DFT results

iPr-dad adsorbed on Si-terminated CoSi2(111), iPr-dad: 1,4-diisopropyl-1,4-diazabutadiene | detailed balance with unit sticking on rev-vdW-DF2 (remark: this method missed its lab check on binding energies) | base-10 logarithm of the desorption rate constant in s⁻¹ at 200 °C -5.6 | base-10 logarithm of the desorption rate constant in s⁻¹ at 300 °C -1.1 | base-10 logarithm of the desorption rate constant in s⁻¹ at 400 °C 2.1
monoclinic zirconia (space group P21/c), As incorporated on the Zr sublattice, defects of charge -1 at 1×10²⁰ cm⁻³, no scattering by free electrons or holes, mean over crystal directions | PBEsol (partly with r2SCAN force constants) + T-matrix and Boltzmann transport (remark: the same calculation in r2SCAN missed its lab check on dopants that give free carriers; the defect's scattering is probably a little low; the host's anharmonic force constants fit less well than usual) | κ_lat(200 K) 15.2 W/mK | κ_lat(400 K) 7.43 W/mK | κ_lat(600 K) 5.18 W/mK
4H-SiC (space group P63mc), Al on Si's site next to B on Si's site, 4H polytype, charge 0, Cs symmetry, local vibrational mode: the 2nd highest of 3, in a phonon gap | DFT-r2SCAN (remark: its lab check passed, but had no case like this; the structure may be metastable in r2SCAN) | ¹¹B→¹⁰B isotope shift of the harmonic frequency for the defect's B atom 3.7 cm^-1 | isotopic shift Δω in the harmonic approximation (¹³C relative to ¹²C at a site 1.68 Å from the B of the defect) -10.4 cm^-1
the reaction cyclo[CH2CH2CH2CH2CH]* → cyclo[CH2CH2CH2CHCH]* + H* on Ru(0001) | optB88-vdW//rev-vdW-DF2 (remark: the same calculation in rev-vdW-DF2 missed its lab check) | reaction barrier measured from the adsorbed reactant 0.13 eV